First-principles data

r2SCAN+rVV10 run on fluorinated alpha-Al₂O₃(0001), 10.2 F/nm², reaction Al* + 3 F* + 3 Ga(NMe2)3(g) → Al vacancy + Al(NMe2)3(g) + 3 GaF(NMe2)2(g) at a top Al atom (originally bonded to 3 F and 3 O), on a reconstructed surface, cell area 1.37 nm² (remark: this method missed its lab check on which materials etch; the starting site has a lower form; the surface has many rebuilt forms, and lower ones may exist) finished: net reaction energy per atom removed = 5.70 eV
ωB97M-V//r2SCAN+rVV10 run on AlF₃ bulk phase in R-3c, etch reaction AlF3(s) + 2 HI(g) → AlFI2(g) + 2 HF(g) (remark: only r2SCAN+rVV10 has a lab check's verdict) finished: net reaction energy per atom removed = 3.91 eV
rev-vdW-DF2//r2SCAN+rVV10 run on (100)-oriented AgCl surface, reaction Ag* + Cl* + HNMe2(g) → Ag vacancy + Ag(NMe2)(g) + HCl(g) at a top Ag atom (originally bonded to 4 Cl), 1.81 nm² slab cell (remark: r2SCAN+rVV10 missed its lab check on which materials etch; the whole slab distorted, so it may not be the real surface) finished: net reaction energy per atom removed = 3.82 eV
RPBE//r2SCAN+rVV10 run on ZnF2(110), reaction Zn* + 2 F* + Hacac(g) → Zn vacancy + ZnF(acac)(g) + HF(g) at a top Zn atom (originally bonded to 5 F), 1.65 nm² cell (remark: r2SCAN+rVV10 missed its lab check on which materials etch) finished: net reaction energy per atom removed = 1.56 eV
RPBE//r2SCAN+rVV10 run on (0001)-oriented LaF₃ surface, reaction La* + 3 F* + CH4(g) → La vacancy + LaF2(CH3)(g) + HF(g) at a top La atom (originally bonded to 9 F), 1.33 nm² slab cell (remark: r2SCAN+rVV10 missed its lab check on which materials etch) finished: net reaction energy per atom removed = 5.84 eV
HSE06-D3(BJ)//r2SCAN+rVV10 run on (100)-oriented HfF₄ surface, reaction Hf* + 4 F* + 2 Hacac(g) → Hf vacancy + HfF2(acac)2(g) + 2 HF(g) at a top Hf atom (originally bonded to 6 F), 1.52 nm² slab cell (remark: r2SCAN+rVV10 missed its lab check on which materials etch) finished: net reaction energy per atom removed = 2.67 eV
HSE06-D3(BJ)//r2SCAN+rVV10 run on amorphous HfO₂ surface with an F coverage of 6.7 nm⁻², reaction Hf* + 4 F* + 2 Hhfac(g) → Hf vacancy + HfF2(hfac)2(g) + 2 HF(g) at a top Hf atom (originally bonded to 5 F and 1 O), 1.19 nm² slab cell (remark: r2SCAN+rVV10 missed its lab check on which materials etch; one patch of a glass that a learned potential made; the surface is metastable, as it has a lower form) finished: net reaction energy per atom removed = 3.54 eV
rev-vdW-DF2//r2SCAN+rVV10 run on (101̄4)-oriented NiCl₂ surface, reaction Ni* + 2 Cl* + 2 pyridine(g) → Ni vacancy + NiCl2(py)2(g) (py = pyridine) at a top Ni atom (originally bonded to 5 Cl), 1.44 nm² slab cell (remark: not checked against measurements; a structure isn't fully relaxed; another spin state is close in energy; its electronic state is in doubt) finished: net reaction energy per atom removed = 0.55 eV